DFT results

crystal	case	theory	remark	result
InGaZnO4 in the amorphous phase	O atom (bonded to 2 Ga and 1 Zn; 3.54 Å from the defect) at interstitial H (charge -1; as a hydroxyl; nearest metals Ga at 2.5 Å, Ga at 2.5 Å, Zn at 2.6 Å, Zn at 3.0 Å and In at 3.3 Å)	LAK on r2SCAN geometries	such values missed their lab check; a learned potential made the glass; it may ionize in a larger cell; metals trap two of the electrons, and in HSE06 such forms are almost never as stable as charge +1; includes a lasting rearrangement of the glass	¹⁷O NMR quadrupolar coupling parameter C_Q 5.22 MHz
amorphous phase of In-Ga-Zn-O with 1:1:2 cation stoichiometry	O atom (bonded to 1 In, 1 Ga and 2 Zn; 3.98 Å from the defect) at interstitial H (charge +1; as a hydroxyl; nearest metals Zn at 2.4 Å, Zn at 2.6 Å, Zn at 2.9 Å, In at 2.9 Å and In at 3.4 Å)	HSE06 on r2SCAN geometries	such values missed their lab check; a learned potential made the glass; the sign means little, as η is near 1	¹⁷O NMR quadrupolar coupling parameter C_Q 3.78 MHz
amorphous In-Ga-Zn oxide (In:Ga:Zn = 1:3:2)	O atom (bonded to 1 In, 1 Ga and 3 Zn; 3.83 Å from the defect) at interstitial H (charge -1; as a hydroxyl; nearest metals Zn at 2.6 Å, Ga at 2.6 Å, Ga at 2.7 Å, In at 3.3 Å and In at 3.3 Å)	r2SCAN	such values missed their lab check; a learned potential made the glass; metals trap two of the electrons, and in HSE06 such forms are almost never as stable as charge +1	¹⁷O NMR quadrupolar coupling parameter C_Q 1.95 MHz; asymmetry parameter η of the electric field gradient tensor 0.35
amorphous phase of In-Ga-Zn-O with 2:2:1 cation stoichiometry	O atom (bonded to 3 In and 1 Ga; to 3 In without the defect; 3.05 Å from the defect) at interstitial H (charge +1; as a hydroxyl; nearest metals Ga at 2.3 Å, Zn at 2.5 Å, Zn at 2.9 Å, In at 3.0 Å and In at 3.1 Å)	HSE06 on r2SCAN geometries	such values missed their lab check; a learned potential made the glass	¹⁷O NMR quadrupolar coupling parameter C_Q -1.56 MHz